Simulation summary

Formula	System	Functional	Remark	O K-edge XANES onset energy at σ = 0.25 Mb [eV]	Center of gravity of the O K-edge absorption from 528 to 548 eV [eV]	O K-edge NEXAFS peak position (1st of 4) [eV]	Absorption peak position E_peak at the O K edge (peak 2 of 4) [eV]	hν at O K-edge XAS peak 3 of 4 [eV]	X-ray absorption peak energy Ep (O K edge, 4th of 4 peaks) [eV]
amorphous InGaZnO4 of low density (5.24 g/cm³)	O atom (neighbours Ga at 1.85 Å (which has 4 O), Zn at 1.98 Å (4 O), Zn at 2.00 Å (4 O), Zn at 2.29 Å (4 O); 2.15 Å from the defect) at an O vacancy (charge +2; the missing O was bonded to 1 Ga and 2 Zn; nearest metals Zn at 1.9 Å, Zn at 2.0 Å, Ga at 2.2 Å, Zn at 3.3 Å and Ga at 3.5 Å), 1 eV broadening, energy scale calibrated to ZnO's measured peak	r2SCAN with half a core hole	such values missed their lab check; a learned potential made the glass	532.41	538.85	534.1	536.5	542.8	547.0